Simulation summary

Crystal & Symmetry & Case & Theory & Remark & Result \\
\hline
Sn5Pt2 & R-3m, no. 166 & - & PET-OMAD-S (machine-learned potential) & - & atomic volume 23.4 Å^3/atom \\
VNb3Y2Ge4 & C222, no. 21 & - & PET-OMat-S (machine-learned potential) & - & atomic volume 19.2 Å^3/atom \\
ordered In0.6Al0.4Sb0.6As0.4 & Cm, no. 8 & (001) biaxial strain, ε = -2% & HSE06 & - & calculated energy gap 0.86 eV \\
CrCuSr2O3S & Pmmn, no. 59 & uudd state & M08-HX & - & maximum local spin moment 2.871 μB \\
VMo2Te4 & P-1, no. 2 & with the lattice vectors of Ti2VTe4 & r2SCAN & doubtful: the cells may be in different spin or electronic states, so their differences needn't come from the stated change & magnetization M 0.28 μ_B/atom \\
Ga2In4Se5S & P3m1, no. 156 & under 8 GPa & r²SCAN+D3(BJ) & - & calculated energy gap 1.07 eV \\
C4H20Cl6Ir2O6 & P-1, no. 2 & - & rVV10 & doubtful & directional harmonic mean hole mass ⟨1/m_h*⟩⁻¹ 8.399 m₀ \\
Al2SeSCl2 & Pm, no. 6 & -2.4% uniaxial strain parallel to [010] & rev-vdW-DF2 & - & atomic volume 24.3 Å^3/atom \\
RbMgBiCl6 & P312 & - & PBEsol+D3(BJ) & doubtful: it relaxed to a cell whose proportions differ from the given one's by over 8% & CBM effective mass 1.31 m₀ \\
Ni2Pt5Si2Ge2 & P3m1, no. 156 & - & r2SCAN & - & N(E) within ~0.4 eV of E_F 0.354 states/eV per atom \\
CTe2 & Cmce, no. 64 & under 3 GPa & r²SCAN+D3(BJ) & - & minimum optical phonon frequency ω_min at the Γ point (imaginary modes negative) 43.02 cm^-1 \\
AlB2 & P6/mmm, no. 191 & +1% uniaxial strain parallel to [11-20] & optB86b-vdW & - & atomic volume 8.6 Å^3/atom \\